compound & space group & theory & κ_L (Slack, 300 K) [W m-1 K-1] \\
\hline
HgTl2Br4 & Pbam, #55 & Slack's formula on PBEsol's elastic constants & 0.2 \\